First-principles data

| formula | symmetry | system | functional | remark | result |
|---|---|---|---|---|---|
| AuInTe2 | I-42m | - | HSE06 | - | volume per atom 35.5 Å³ per atom |
| langasite-type Ca3Al3Si2TaO14 | - | - | vdW-DF-cx | - | calculated maximum gap around the Fermi energy 4.651 eV; calculated occupied-unoccupied gap 4.651 eV |
| V6RuPd | #200 | Pd_Ru^×, 32-atom cell, μi = μi(pure element) | HSE06 | doubtful: it includes the strain energy of another functional's geometry | defect formation energy 0.78 eV |
| TaTiMo2Al12 | I4/mmm | neutral Ta-on-Mo antisite, 32-atom cell, from the pure elements | r²SCAN+rVV10 | doubtful: it includes the strain energy of another functional's geometry | defect formation energy -0.26 eV |
| MnBr2 | #186 | 2D sheet, 2-layer stack | rev-vdW-DF2 | - | CBM depth below vacuum 4.77 eV |
| Ga4Al3P7 | #146 | O_P (site 3 of 3), on 1 of 21 sublattice sites | LDA | doubtful | total magnetization of the cell 0.000 Bohr magnetons; highest spin moment of any atom 0.000 Bohr magnetons |
| Ni4Zn | #166 | (10-11) surface, 6.5 Å thick | HISS | - | calculated band gap 0.00 eV |
| Zr3Ta3Al2C4 | #156 | Va_Zr^× (site 3 of 3), 36-atom cell, μi = μi(pure element) | PBEsol | - | defect formation energy 6.26 eV |
| WCo2Ni | #119 | Co_W^×, simulation box of 36 atoms | r2SCAN | - | electronic DOS in a window of about ±0.4 eV centered on the Fermi energy 0.691 states/eV per atom; spin polarization near EF -16.07 %; total magnetization of the cell 24.45 Bohr magnetons; highest spin moment of any atom 2.174 Bohr magnetons |
| Ta4MoS3Se7 | #8 | Cl_S (site 1 of 3), on 1 of 9 sublattice sites | SevenNet-l3i5 (machine-learned potential) | doubtful: it includes the strain energy of another functional's geometry | substitution energy -0.29 eV |
| Cs3MnCl5 | I4/mcm | neutral Cl vacancy (next to 6 Cs), 36-atom cell | r²SCAN+rVV10 | - | total magnetization of the cell 19 Bohr magnetons; highest spin moment of any atom 4.326 Bohr magnetons |
| Co8Pt | #139 | - | EAM (force field) | - | volume per atom 11.4 Å³ per atom |
| VMo6 | #166 | (0001) surface, 18.8 Å thick | HISS | - | electronic DOS in a window of about ±0.2 eV centered on the Fermi energy 0.422 states/eV per atom |
| Li2MgBr4 | Cmmm | I substituting for Br (5-fold site), 6.25% I | DD-r²SCANH | - | calculated maximum gap around the Fermi energy 6.998 eV; calculated occupied-unoccupied gap 6.998 eV |
| SrAgBiSe3 | #11 | (010) surface, 10.4 Å thick | r²SCAN+D3(BJ) | - | ionization energy 5.57 eV |
| YTiAu6 | #25 | Va_Au^× (site 2 of 4), simulation box of 32 atoms | HSE06 | - | electronic DOS in a window of about ±0.4 eV centered on the Fermi energy 0.382 states/eV per atom |
| Ga2Se2Te | #109 | Sb_Te, on 1 of 6 sublattice sites | r²SCAN+D4 | - | total magnetization of the cell 1 Bohr magnetons; highest spin moment of any atom 0.373 Bohr magnetons |
| ordered TlCl0.6Br0.4 | #12 | (010) surface, 6.6 Å thick | LDA | - | calculated band gap 2.72 eV |
| zinc-blende ZnS | F-43m | Ag substituting for Zn, 1 in 27 | PBEsol+D3(BJ) | doubtful | total magnetization of the cell 0.247 Bohr magnetons; highest spin moment of any atom 0.042 Bohr magnetons |
| La2Rh | #166 | (11-20) surface, 6.4 Å thick | PET-OMat-S (machine-learned potential) | - | surface energy σ 0.79 J/m^2 |
| Hf2Zr3CrN6 | #164 | vanadium on the Hf site, on 1 of 6 sublattice sites | HSE12s | - | total magnetization of the cell 10.12 Bohr magnetons; highest spin moment of any atom 2.571 Bohr magnetons |
| BaCu2InS4 | #121 | - | r2SCAN | - | volume per atom 22.3 Å³ per atom |
| FePd6Hg | #123 | - | r2SCAN | - | a 3.954 angstrom; c 7.851 angstrom; crystal density 12.11 g/cm^3; average nearest-neighbor distance 2.723 angstrom; average distance from Hg to its 12 nearest neighbors 2.850 angstrom |
| In4AlN2As3 | #160 | (11-20) surface, 3.9 Å thick | r2SCAN | - | surface energy σ 0.36 J/m^2 |